First-principles data

Cu$_2$SiS$_3$ in Cmc2$_1$, #36, +2% uniaxial strain along [100]; r2SCAN meta-GGA; E(ε) − E(0) 2.324 meV per atom; uniaxial stress σ (positive in tension) 2.140 GPa